| formula | space group | system | method | typical distance from C to the nearest C [Å] | typical distance from C to the nearest Nb [Å] | typical distance from Nb to the nearest Nb [Å] |
|---|---|---|---|---|---|---|
| Nb (columbium) | Im-3m, No. 229 | C atoms randomly occupying interstitial sites, defect-to-lattice-site ratio 6.0:100 | DFT-PBEsol | 4.07 | 2.05 | 2.77 |